Simulation summary

hybrid DFT (HSE06) run on Cd3BeS2Te2 (Pm, No. 6), +1.5% (001) biaxial strain finished: lattice parameter a = 7.404 Å, b lattice parameter = 4.292 Å, unit-cell parameter c = 7.386 Å, mass per unit volume = 5.037 g cm⁻³, average distance from each atom to its closest neighbor = 2.427 Å, shortest center-to-vertex distance in the Te coordination polyhedron = 2.448 Å
HSE06+D3 run on InScCl6 (C2) finished: ⟨d⟩ from the Sc site to its 6 NNs = 2.497 Å
DD-PBE0 run on KMgCuSe2 (P2/c, No. 13) finished: calculated minimum direct band gap = 3.686 eV
r²SCAN+D3(BJ) run on NaCl-type mercury sulfide finished: density of states N(E) averaged over approximately E_F ± 0.2 eV = 0.430 states/eV per atom, Fermi-surface average of v_F = 5.321 10⁵ m/s, polycrystalline shear modulus in the Voigt-Reuss-Hill approximation = 18.79 GPa, modulus of elasticity (Hill average) = 52.34 GPa, Poisson's ratio (Voigt–Reuss–Hill average) = 0.393, speed of sound (longitudinal, polycrystalline) = 3.384 km/s [measured: HgS (cinnabar, P3121): longitudinal speed of sound 2.4 km/s]